Li<sub>2</sub>Mn<sub>4</sub>FeAlO<sub>8</sub> in Cc, #9 by r2SCAN+U, by a search for non-collinear orders -> net moment with spins free to turn 0.00 μB per formula unit
MgTi<sub>4</sub>V<sub>7</sub>O<sub>16</sub> in R-3m, #166 by r2SCAN+U, by a search for non-collinear orders -> net moment with spins free to turn 0.00 μB per formula unit
Fe<sub>4</sub>O<sub>5</sub> in Cmcm, #63 by r2SCAN+U, by a search for non-collinear orders -> net moment with spins free to turn 0.00 μB per formula unit
Li2Mn9GeO12 in P3m1 by r2SCAN+U, by a search for non-collinear orders -> net moment with spins free to turn 0.00 μB per formula unit
FeIn<sub>2</sub>Te<sub>4</sub> in Cm, #8 by r2SCAN+rVV10, by a search for non-collinear orders -> net moment with spins free to turn 0.22 μB per formula unit
Mn<sub>3</sub>Pt in P-4m2, #115 by r2SCAN, by a search for non-collinear orders -> net moment with spins free to turn 0.00 μB per formula unit
BaFe6O10 in F23 by r2SCAN+U, by a search for non-collinear orders -> net moment with spins free to turn 0.00 μB per formula unit
Fe<sub>2</sub>Ti<sub>2</sub>O<sub>7</sub> in Cm, #8 by r2SCAN+U, by a search for non-collinear orders -> net moment with spins free to turn 0.00 μB per formula unit